DFT results

We ran HISS on PtRuNiSi₃ [Pm] and found that its calculated energy gap is 0.00 eV.